{"compound": "Mg4NiPdAl2", "space_group": "P-6m2, no. 187", "system": "superlattice with 1/1 periodicity", "method": "DFT (PBEsol)", "atomic volume [Å^3/atom]": 17}
{"compound": "Ga2AsP", "space_group": "Pmc21", "system": "1 + 1 superlattice", "method": "GFN1-xTB (tight binding)", "atomic volume [Å^3/atom]": 23}
{"compound": "CsNaZn2AsP", "space_group": "P4mm, no. 99", "system": "superlattice with 1/1 periodicity", "method": "r2SCAN meta-GGA", "atomic volume [Å^3/atom]": 25}
{"compound": "MnFeB", "space_group": "P4/mbm, no. 127", "system": "superlattice with 1/1 periodicity", "method": "DFT (PBEsol)", "atomic volume [Å^3/atom]": 8}
{"compound": "Ba2CuZn4Ge3", "space_group": "P-4m2, no. 115", "method": "HSE06 hybrid DFT", "atomic volume [Å^3/atom]": 22}
{"compound": "Cr2NiB2", "space_group": "Immm, no. 71", "method": "DFT (PBEsol)", "atomic volume [Å^3/atom]": 9}
{"compound": "Pd3Al", "space_group": "Pm-3m, no. 221", "method": "DFT (PBEsol)", "atomic volume [Å^3/atom]": 14}
{"compound": "BAl2PSb2", "space_group": "Imm2", "method": "PET-OMat-S (machine-learned potential)", "atomic volume [Å^3/atom]": 23}
{"compound": "ScCoBC", "space_group": "Pmm2", "system": "2 + 2 superlattice", "method": "HSE06 hybrid DFT", "atomic volume [Å^3/atom]": 11}
{"compound": "Co3Ni", "space_group": "P4/mmm, no. 123", "method": "EAM (force field)", "atomic volume [Å^3/atom]": 11}
{"compound": "CsRbKCu3AsP", "space_group": "R3m, no. 160", "system": "superlattice with 1/1 periodicity", "method": "DFT (PBEsol)", "atomic volume [Å^3/atom]": 26}
{"compound": "Tm2PdPtSb2", "space_group": "P-4m2, no. 115", "system": "superlattice with 1/1 periodicity", "method": "HSE12", "remark": "doubtful: the cells may be in different spin or electronic states, so their differences needn't come from the stated change", "atomic volume [Å^3/atom]": 23}